{"formula": "Bi1 Na1 S1 Se1(11-20) surface", "sg": "R3m", "case": "8.3 Å slab", "xc": "PBEsol", "VBM depth below vacuum [eV]": 4.90}
{"formula": "Br1 Mo1 Te4", "sg": "P-1", "case": "sheet, 2L", "xc": "LDA", "conduction-band effective mass [m₀]": 0.37}
{"formula": "ordered GeS0.4Te0.6", "sg": "Cm", "case": "aluminum incorporated on the germanium sublattice (site 5 of 5), doped with 20% aluminum", "xc": "PBEsol", "avg. dopant–NN distance (6 neighbors) [Å]": 2.860}
{"formula": "PdS", "sg": "P42/mmc", "xc": "r2SCAN", "elastic stiffness c44 [GPa]": 12.80, "Poisson's ratio (Voigt–Reuss–Hill average)": 0.409, "longitudinal wave speed cL in a polycrystal [km/s]": 4.789, "transverse sound velocity vt of the polycrystalline aggregate [km/s]": 1.875, "elastic-constant Debye temperature TD [K]": 237.8}
{"formula": "ordered Ga0.2Al0.8P", "sg": "I-4", "case": "neutral phosphorus vacancy (next to 4 Al), 30-atom cell, chemical potentials of the pure elements", "xc": "MS2", "remark": "doubtful: it includes the strain energy of another functional's geometry", "formation energy E_f [eV]": 4.85}
{"formula": "Co1 Ni1 Si6 Ti1", "sg": "P3m1", "case": "neutral cobalt on the nickel site, 36-atom cell, chemical potentials of the pure elements", "xc": "rSCAN", "remark": "doubtful: it includes the strain energy of another functional's geometry", "formation energy E_f [eV]": -0.18}
{"formula": "rock salt nickel oxide(001) surface", "case": "10.2 Å slab", "xc": "PET-OMAD-S (machine-learned potential)", "surface formation energy [J/m^2]": 0.45}
{"formula": "Co4 Ni1 Pt2", "sg": "C2/m", "xc": "PBEsol", "DOS near EF (about ±0.2 eV) [states/eV per atom]": 1.193, "DOS spin polarization near EF [%]": -63.61, "largest atomic spin magnetic moment [μB]": 1.745}